Calculated properties

Formula  Space group  System  Method  Remark  Result
one-layer-thick 2D WS2  -  one impact of a neutral 15 eV Ar atom, incidence angle 0°, b = 0.49 Å from the topmost S and b = 1.42 Å from W 1.6 Å below the top, T_slab = 0 K, depth below the uppermost host atom, negative above  r2SCAN molecular dynamics  one trajectory, not a mean  projectile depth at 1.3 fs -3.69 Å; projectile depth at 8.9 fs -3.04 Å; projectile depth at 16.7 fs -2.39 Å; projectile depth at 25.1 fs -1.75 Å; projectile depth at 29.3 fs -1.51 Å; projectile depth at 42.4 fs -1.15 Å
bixbyite indium oxide  Ia-3  Si_In-Ga_In pair, charge +1, C1 symmetry, local vibrational mode: the 3rd highest of 4 found about its light atoms  RPBE at r2SCAN's lattice  its lab check passed, but had no case like this  harmonic wavenumber ν̃ 710 1/cm
Si(110) surface capped with one H per outermost atom and then modified by adding HF at an areal density of 3.2 nm⁻²  -  recoil ejection of SiF3 from the surface, 1.25 nm² cell, 0 K, initial velocity along the outward normal given to the whole SiF3 unit, which is anchored by 1 Si-Si bond and whose Si sits 0.97 Å below the top atom  r2SCAN  this method missed its lab check on differences between elements' cohesive energies  rigid separation energy of neutral SiF3 from the surface (no atoms relaxed) 3.24 eV
TiN (titanium nitride)  Fm-3m  cleavage fracture along a (100) sheet of O_i defects, O coverage 2.79 nm⁻², i.e. 1 per 4 surface primitive cells, neutral supercell, 2.12 Å interplanar spacing at the cut, both fracture faces terminated by Ti and N  r2SCAN  -  traction at a rigid opening displacement of 0.25 Å 15.1 GPa; traction at a rigid opening displacement of 0.45 Å 18.0 GPa; traction at a rigid opening displacement of 0.5 Å 18.2 GPa; traction at a rigid opening displacement of 0.65 Å 17.4 GPa; traction at a rigid opening displacement of 0.9 Å 14.6 GPa; traction at a rigid opening displacement of 1.4 Å 8.25 GPa
rutile (titanium dioxide)  -  Tc_Ti defect, total spin moment of 3 μB in the -2 charge state and 4 μB in the -3 charge state  HISS  depends on the cell's size  offset ΔQ of the potential energy curve minima for charge states -2 and -3 1.30 amu^½ Å; peak atomic displacement for the -2/-3 charge-state pair 0.11 Å
clean CoSi2(111) surface with Si–Co–Si trilayer termination  -  surface Si atom (bonded to 3 Co and 2 Si, and to In of the adsorbate; level with the adsorbate-free surface's top heavy atom; one of 2 alike) beside reacted InMe3 (split into CH3In (on Co and Si), CH3 (on Co and Si) and CH3 (on Si)), adsorbate coverage of 0.91 per nm²  r2SCAN ΔSCF on r2SCAN+rVV10 geometries  its lab check passed, but had no case like this; other products may be lower  Si 2p3/2 binding energy (referenced to the Fermi level, calibrated to one measured line) 98.80 eV; silicon 2p3/2 core-electron binding energy shift (ΔCEBE) from the same level in the substrate -0.59 eV; initial-state component of the Si 2p3/2 binding energy shift with respect to the substrate line -0.37 eV; final-state term of ΔEB(Si 2p3/2) relative to the substrate peak -0.22 eV
IrO2 (iridium oxide)  P42/mnm  Si_O defect  optB86b-vdW on r2SCAN geometries  not checked against measurements  dissolution energy of Si with bulk Si and O2 as reference states 3.54 eV
an isolated pair of neutral Ta and Pb atoms  -  lowest electronic state found, the interaction energy over the bare nuclei's repulsion  scalar-relativistic r2SCAN  not checked against measurements  V(r)/[Z₁Z₂e²/(4πε₀r)] at a separation of 0.45 Å 0.0411; V(r)/[Z₁Z₂e²/(4πε₀r)] at a separation of 0.5 Å 0.0319; V(r)/[Z₁Z₂e²/(4πε₀r)] at a separation of 0.6 Å 0.0197; V(r)/[Z₁Z₂e²/(4πε₀r)] at a separation of 0.7 Å 0.0127; V(r)/[Z₁Z₂e²/(4πε₀r)] at a separation of 0.8 Å 0.00846; V(r)/[Z₁Z₂e²/(4πε₀r)] at a separation of 0.9 Å 0.00574
α-cristobalite SiO2(101) with a single-silanol density of 4.9 nm⁻²  -  band of the O-H stretch of hydrogen-bonded OH bonded to Si (the lower in wavenumber of 2 such; one mode per cell) at the reacting site after the step Mg-O-H* + Hf(NMe2)4 → Mg-O-Hf(NMe2)3* + HNMe2 (earlier: MgCp2 binds at O-H and loses Cp as CpH, then H2O replaces the grafted group's Cp with OH, releasing CpH), supercell cross-section 1.6 nm²  PBEsol  not checked against measurements; the product may have lower forms  IR band intensity per simulation cell (electric field along the surface normal) 1300 km/mol
a-Ga-Zn-O (cation ratio Ga:Zn = 1:5)  -  Zn atom (bonded to 5 O; to 4 O without the defect; 2.35 Å from the defect) at interstitial H (charge -1; as a hydroxyl; nearest metals Zn at 2.3 Å, Zn at 2.3 Å, Zn at 2.4 Å, Zn at 2.4 Å and Zn at 2.5 Å)  r2SCAN  such values missed their lab check; a learned potential made the glass; it may ionize in a larger cell; metals trap two of the electrons, and in HSE06 such forms are almost never as stable as charge +1; includes a lasting rearrangement of the glass  zinc-67 quadrupolar coupling C_Q 12.2 MHz; asymmetry parameter of the nuclear quadrupole interaction 0.70
aqueous cleavage of the Si-N bond of Si(NHSiH3)(NH2)2-NH2 (a cluster model of silicon nitride) by the HO2⁻ anion with its O-O bond intact  -  1 M etchant, 3 more waters treated explicitly, associative channel  PBE0-D3(BJ)/SMD//B3LYP-D4  this method missed its lab check; the change with temperature is unreliable; ωB97M-V's Si-N barriers are far below those from measured etch rates  decadic logarithm of the Eyring–Polanyi rate per bond in s⁻¹ at 80 °C with etchant at 1 mol dm⁻³ 5.3
gaseous W(SiMe3)F5  -  -  PBE0-D3(BJ)  -  μ 3.47 D
monolayer of MoS2 with S replaced by Cl at 1.4 per nm²  -  recoil ejection of Cl from the surface, single trajectory, topmost Cl bonded to 3 Mo atoms of the slab and given 3.066 eV of kinetic energy along the outward normal, 1.40 nm² supercell, T = 0 K  r2SCAN molecular dynamics  the fragment may still share charge with the slab where its flight was stopped  vertical rise Δz of Cl at 14.46 fs 0.57 Å; vertical rise Δz of Cl at 27.32 fs 1.01 Å; vertical rise Δz of Cl at 44.92 fs 1.54 Å; vertical rise Δz of Cl at 65.51 fs 2.07 Å; vertical rise Δz of Cl at 85.65 fs 2.51 Å; vertical rise Δz of Cl at 115.37 fs 3.07 Å
Ti(CH3CH(CH3)O)4 adsorbed on Si/Ti-terminated Ti5Si3(0001)  -  -  detailed balance with unit sticking on optB88-vdW//rev-vdW-DF2  the same calculation in rev-vdW-DF2 missed its lab check on binding energies  log10 of the desorption rate constant in s⁻¹ at 200 °C -18.6; log10 of the desorption rate constant in s⁻¹ at 300 °C -11.4; log10 of the desorption rate constant in s⁻¹ at 400 °C -6.4
single quintuple layer of Al2SSe2 in the α-In2Se3 type with S-Al-Se-Al-Se atomic sheets from the bottom  -  reversed form (fourfold metal on top), relaxed cell, vs. polar form with fourfold metal at bottom  r2SCAN+rVV10  not checked against measurements  total energy referenced to the polar state 56.82 meV per 5-atom cell
V_O near the orthorhombic HfO2(100)/amorphous Al2O3 interface  -  1.0 Å into the amorphous Al2O3 from interface 2, at a site bonded to 2 Al + 1 Hf, Fermi level at the VBM of orthorhombic HfO2, against O2 molecules  HSE06  one site in one model; a lower structure may be missing; not checked against measurements  formation energy of the defect with charge q = +2 -0.82 eV